DFT results

According to r²SCAN, an O vacancy with added NH near the interface of amorphous SiO2 on amorphous InGaZnO4 (a-InGaZnO4 side of interface 1, d = 1.3 Å) (remark: one site in one model; a lower structure may be missing; not checked against measurements) has a binding energy (positive if bound) relative to a free NH radical (Fermi level at mid-gap of amorphous InGaZnO4) of 2.74 eV and a binding energy (positive if bound) relative to a free NH radical (Fermi level at the CBM of amorphous InGaZnO4) of 4.25 eV.
According to r²SCAN, an O vacancy with added NH near the interface of amorphous HfO2 on amorphous In2O3 (1.0 Å into the amorphous HfO2 from interface 1) (remark: one site in one model; a lower structure may be missing; the passivant doesn't stay bonded at the defect; not checked against measurements) has a binding energy (positive if bound) relative to a free NH radical (charge +2 before and after) of 2.42 eV.